* amorphous mixed oxide of indium, gallium and zinc in the atomic proportions 5:1:3, O atom (bonded to 2 In and 2 Zn; 2.55 Å from the defect) (the lower in coupling of 2 such) at an O vacancy with one H 3.0 Å away (charge -1; as H on metal; the missing O was bonded to 1 Ga and 2 Zn; the metals nearest to the vacant site are Ga at 1.6 Å, Zn at 1.7 Å, Zn at 2.0 Å, Zn at 3.0 Å and Zn at 3.2 Å): DFT-r2SCAN (remark: such values missed their lab check; a learned potential made the glass; it may ionize in a larger cell; metals trap two of the electrons, and in HSE06 such forms are almost never as stable as charge +1) ¹⁷O quadrupolar coupling constant C_Q 1.33 MHz, ηQ 0.23
* rutile tin dioxide, Mo_Sn, charge-state-specific ground-state geometry: DFT-HSE06 (remark: the supercell may bias an open shell's anisotropy; not checked against measurements) CTL (+1/0) referenced to the valence band edge, cell volume changed hydrostatically by -1.5% 2.734 eV, CTL (+1/0) referenced to the valence band edge, cell volume changed hydrostatically by +1.5% 2.637 eV, defect level E(+1/0) − Ev, (001) biaxial strain of -2% 2.799 eV, defect level E(+1/0) − Ev, (001) biaxial strain of +2% 2.602 eV, (+1/0) charge transition level above the VBM at -1% strain under uniaxial stress along [100] 2.696 eV, (+1/0) charge transition level above the VBM at +1% strain under uniaxial stress along [100] 2.675 eV
* orthorhombic perovskite lead zirconate (Pbam, no. 55), Na_Pb, at the 4h position with 8 O nearest neighbours, average bond length 2.73 Å: DFT-r2SCAN (remark: this charge state isn't settled) distance between Na and its nearest neighbor O in the +1 charge state 2.50 Å, off-centre displacement of the Na atom at charge +1 0.20 Å
* *CH2 → *CH + *H on the Si/Ti-terminated Ti5Si3(0001) facet: rev-vdW-DF2 (remark: not checked against measurements; the program warned about an electronic state) reaction energy with each species adsorbed separately -0.99 eV